First-principles data

CsFeBP3O11 (Pnma) / r2SCAN+U / formation energy from the elements: -2.45 eV per atom